At the HSE06 on r2SCAN geometries level, an O atom (bonded to 3 In and 1 Ga at 1.92 to 2.41 Å) in underdense amorphous InGaZnO4 of density 4.75 g/cm³ (defect-free, quenched sample 5) (remark: such values missed their lab check; a learned potential made the glass) shows a ¹⁷O quadrupolar coupling constant C_Q of -3.07 MHz.